With DFT (r2SCAN), we obtain for CdKClF2 (P4/mmm, no. 123) an electron mass (in the ab plane) of 0.47 m_e and an electron mass (along c) of 0.33 m_e.